Calculated properties

With r2SCAN, we obtain for the (101) surface of La2SnO5 (space group Pnma) a surface energy per unit area of 0.91 J m⁻².